DFT results

crystal  symmetry  theory  offset of the lowest direct gap above the band gap calculated with DD-RSH-CAM [eV]
GeS2  I-42d  DD-RSH-CAM with spin-orbit coupling  0.01
Ba2La(CO3)3F  P21/m  DD-RSH-CAM with spin-orbit coupling  0.22
HgZn5O6  P31m  DD-RSH-CAM with spin-orbit coupling  0.00
Li5Ag4CuSc6In4O20  C2/m  DD-RSH-CAM with spin-orbit coupling  0.06
rubidium tantalum nitride RbTaN2  Pna21  DD-RSH-CAM with spin-orbit coupling  0.06
Ca2CdAs2  Cmc21  DD-RSH-CAM with spin-orbit coupling  0.00
W3TeF16  P1  DD-RSH-CAM with spin-orbit coupling  0.08
K6Li4Ba5Mg5H30  P1  DD-RSH-CAM with spin-orbit coupling  0.12
strontium scandium hafnium sulfide SrSc2Hf4S12  P-31m  DD-RSH-CAM with spin-orbit coupling  0.64
LiCuAl2S4  Pc  DD-RSH-CAM with spin-orbit coupling  0.00
Ag4(SO4)Te  P213  DD-RSH-CAM with spin-orbit coupling  0.09
SrLuMgGa2S6F  P312  DD-RSH-CAM with spin-orbit coupling  0.41
strontium calcium tin telluride SrCa2Sn3Te6  P-3m1  DD-RSH-CAM with spin-orbit coupling  0.00
GaAl2N3  P3m1  DD-RSH-CAM with spin-orbit coupling  0.00